According to LDA, La:HfO2 (polar Pca2_1, 12.5% cation substitution, adjacent cation planes ⊥ a filled in sequence, compensating vacancies on 3.12% of O sites) (cell and ions relaxed to zero stress, Hf28La4O62 cell, single-domain state, 1 along the long axis, 3 along P measured from the fluorite phase) (remark: not checked against measurements) has an e33 of -0.55 C/m2, an e31 of -0.13 C/m2, an e32 of -0.70 C/m2, an e15 of 0.15 C/m2 and an e24 of 0.87 C/m2.
According to r2SCAN, interstitial B (B_{i}) diffusion in Zr (P63/mmc, hexagonal) (highest saddle point along the three-dimensional migration path, B with 6 Zr in its first coordination shell) has a Bader charge on B of -1.92 e and a Bader atomic volume of boron of 16.5 Å3.
At the PBEsol on HSE06 geometries level, Fe on Hf's site in HfSiO4 (I41/amd) (charge -2, spin 2, about D2d symmetry, nucleus: O with 1 Si at 1.60 Å and 1 Hf at 2.03 Å, 2.39 Å from the atom with the most spin, mean of 4 alike) shows an a_iso(¹⁷O) of -6.18 MHz, a uniaxial hyperfine constant b of the oxygen-17 nucleus (A∥ = a + 2b) of -1.82 MHz, an e²qQ/h for ¹⁷O of -2.96 MHz and a spin-up minus spin-down electron count in the atom's Voronoi cell of 0.038 electrons.
At the HSE06 ΔSCF on r2SCAN geometries level, S_{O}–Sn_{Hf} in monoclinic HfO2 (P21/c, monoclinic) (charge -2, on the O site with 3 Hf at 2.04 to 2.14 Å, atom: Hf with 6 O at 2.08 to 2.29 Å and 1 S at 2.38 Å, 2.4 Å from the defect) (remark: such values missed their lab check, which had only other elements; the frozen core may make Hf's shifts 10 to 20% too large) shows a ΔBE(Hf 4f) vs. defect-free bulk of -0.78 eV.
According to HSE06, the Si vacancy near the interface of a SiO2 layer on 4H-SiC(1-100) (in 4H-SiC, 5.5 Å from interface 1, site coordinated by 4 C) (remark: one site in one model; the defect moves or rebonds away from this site) has a net spin moment of the cell at charge 0 of 2 μB, a R_min(C-C) across the vacancy (charge 0) of 1.55 Å and a largest Hirshfeld-projected spin on any one atom, an C atom, charge state 0 of 0.48 μB.
According to HSE06 on r2SCAN+rVV10 geometries, nitrogen-doped polar orthorhombic ZrO2 (space group Pca2_1), N on 3.12% of anion sites, compensating V_O on 1.56% of O sites ((001) orientation, -2% equibiaxial strain, Zr32O61N2 simulation cell, homogeneous P reversal via Pbcm, O traversing the metal-ion planes) has a calculated band gap Eg (at the transition state) of 4.28 eV.
According to RPBE//r2SCAN+rVV10, the etch step (*N)2SiF2 + CHF3(g) → (*N)SiF3 + *N(CHF2) (CHF3 breaking the Si-N back bond; once the site has reacted with 1 HF; the site also has a dative bond to *NH2) on (0001) surface of β-Si3N4 terminated by F (6.0 nm⁻²) and NH (6.0 nm⁻²) (simulation box with 1.50 nm² in-plane area) (remark: not checked against measurements) has an adsorption energy E_ads before reaction (negative = exothermic) of 0.12 eV and a reaction energy from separated reactants to product of 1.63 eV.
According to optB88-vdW//rev-vdW-DF2, the reaction Al(CH3)2Cl* → Al(CH3)2* + Cl* on Al-terminated D023-ZrAl3(110) (remark: this method puts whole depositions too far uphill) has a reaction energy with each species adsorbed separately of 0.05 eV.